Computed values

[rev-vdW-DF2] CH3I adsorbed on Si/Ti-terminated C54-TiSi2(131) (axes a < b < c): shortest I-Ti distance (adsorbate I, surface Ti) = 2.81 Å, C–H bond distance in the adsorbate = 1.09 Å, C–I bond distance in the adsorbate = 2.18 Å